Calculated properties

| crystal | case | method | remark | ΔBE(In 3d) relative to the In mean in the defect-free film [eV] |
|---|---|---|---|---|
| amorphous InGaZnO4 of low density (5.53 g/cm³) | In atom (neighbours O at 1.97, 2.01, 2.07 and 2.20 Å; nearest metal Ga at 2.75 Å; 3.32 Å from the defect) at an O vacancy (charge +2; the missing O was bonded to 2 In and 1 Zn; nearest metals Zn at 2.8 Å, In at 2.9 Å, Zn at 3.2 Å, In at 3.3 Å and Ga at 3.6 Å) | HSE06 ΔSCF on r²SCAN geometries | not checked against measurements; a learned potential made the glass; without the cell's charged background, about 0.2 eV higher per unit of positive charge | 0.25 |